Computed values

r²SCAN run on CuHgBeAlTe4 in I-4 finished: volume per atom = 28 Å³/atom
r²SCAN run on AsCoFe in P-62m finished: density ρ = 8.43 g/cm3, decomposition energy ΔEd (compound minus competing phases) = 201 meV atom⁻¹, cohesive energy of the solid = 4.12 eV/atom, density of states at the Fermi energy = 0.28 per eV per atom
r2SCAN+rVV10 run on In3Se2 in R-3m finished: theoretical bandgap energy = 0.0 eV
r2SCAN+U run on NiO28PTi7V7 in P1 finished: maximum local moment m_max = 1.67 Bohr magnetons, μ_0M_s = 0.00 T, lowest energy among non-FM spin configurations, referenced to FM = -7 meV per magnetic atom
r²SCAN run on Pd6PtGeTe2 in I4mm, (105) surface finished: surface formation energy = 0.6 J m⁻²
r²SCAN run on CuAl5O9 in P-3 finished: density ρ = 4.38 g/cm3, decomposition energy ΔEd (compound minus competing phases) = 31 meV atom⁻¹, cohesive energy of the solid = 5.99 eV/atom
HSE run on F24In3Li2NaRh4 in R-3 finished: theoretical smallest valence-to-conduction band separation at the same k-point = 3.54 eV
r2SCAN+rVV10 run on Os2P2Th in P4/nmm finished: density ρ = 13.49 g/cm3, decomposition energy ΔEd (compound minus competing phases) = 22 meV atom⁻¹, cohesive energy of the solid = 7.01 eV/atom, density of states at the Fermi energy = 0.50 per eV per atom
r²SCAN run on ClO4ScW(001) slab in P4/nmm finished: surface formation energy = 0.3 J m⁻²
r2SCAN+rVV10 run on BaO6PdRbTa(100) slab in F-43m (remark: may be polar) finished: surface formation energy = 1.2 J m⁻²
the study of doping limits (r2SCAN+rVV10, against HSE06's band edges) run on Lu2S4Sr in Cmcm finished: p-type doping limit above the VBM = 0.39 eV, n-type doping limit below the conduction band minimum = -1.31 eV, max(n-type doping limit below CBM, p-type doping limit above VBM) = 0.39 eV
r²SCAN run on Hf2KLaO12Te2 in Pc finished: theoretical smallest valence-to-conduction band separation at the same k-point = 3.79 eV